Compound, Space group, Case, Functional, Remark, Result
WSi, "Cmmm, No. 65", at the lattice parameters of TiSi, optB88-vdW, -, "near-Fermi-level density of states (DOS, window half-width ≈ 0.2 eV) 0.769 states/eV per atom; Fermi-surface average of vF 6.567 10⁵ m/s"
La2VAlO6, "P4/mmm, No. 123", -, PET-OMat-S (machine-learned potential), without LO-TO splitting, highest phonon wavenumber at q = 0 (without LO–TO splitting) 702 cm⁻¹
Ir3Ge7-type Mo3Sb7, -, +0.5% uniaxial strain parallel to [111], PET-OMAD-S (machine-learned potential), -, V/N 21.5 Å³ per atom
Hf2Ti2AlN3, "P63/mmc, No. 194", -1% biaxial strain parallel to (0001), PET-MAD-S 1.6 (machine-learned potential), -, strain-induced change in total energy 2.600 meV per atom; average in-plane stress (tensile positive) -3.378 GPa